First-principles data

Crystal  Space group  System  Functional  Result
BaLaNi₃O₇  Cm  -  PBE+U  largest spin moment on one atom 2.050 μB
GeSiO₄  Cmmm  +2% biaxial strain in the (100) plane  PBEsol  volume 8.9 Å³ per atom
Ge₂In₂S₅  -  freestanding sheet  PBEsol  ionization potential 5.91 eV
SrC2-II  C2/c  -3% uniaxial strain along [001]  GW (G0W0@PBE)  calculated band gap 4.20 eV